Crystal & Symmetry & System & Functional & Remark & Result \\
\hline
Pd3PtGe2Si2 & Pm & -0.5% uniaxial strain along [100] & PBEsol & - & a 5.646 Å; b-axis length 3.551 Å; c 6.102 Å; ρ 9.714 g/cc; average distance from each atom to its closest neighbor 2.452 Å; minimum first-shell coordination distance d$_{min}$ of Ge 2.474 Å \\
ordered GaTe$_{0.5}$S$_{0.5}$ & R$\bar{3}$m & - & LDA & without LO-TO splitting & maximum zone-center phonon frequency (no LO-TO splitting) 170 cm^-1 \\
La2 Lu1 O6 Y1 & P3m1 & - & PBE & - & average volume per atom 15.1 Å³ per atom \\
Fe6 Ni1 Pt1 & P4/mmm & - & PBEsol & - & computed energy band gap 0.00 eV \\